Calculated properties

Crystal  Functional  Remark  Standard reduction potential vs SHE [V]
the aqueous half-reaction [RuO(OH)4] + H2O + 2 H⁺ + 2 e⁻ ⇌ [Ru(OH)4(H2O)2]  r²SCAN-D4/SMD//B3LYP-D4 with 12 explicit outer waters  the method's mean absolute error on like measurements is 0.30 V; a structure keeps a stray imaginary mode  0.89